Computed values

At the r2SCAN+rVV10 level, AgCdInS3 (51-2) (Cm, monoclinic) shows a surface energy γ of 0.6 J/m^2.